1. Au4GaPb in R3: PBE+D3(BJ) density of states within about 0.2 eV of the Fermi level 0.362 states/eV per atom
2. BaPbHf2O6 in Amm2: DFT-PBE (remark: doubtful: it includes the strain energy of another functional's geometry) energy of formation -2.99 eV per atom
3. SnBeS2 in Cm: PBE+D3(BJ) volume 19.7 Å³ per atom
4. PbSi4CGe4 in R3m: DFT (r2SCAN) density of states within about 0.2 eV of the Fermi level 0.218 states/eV per atom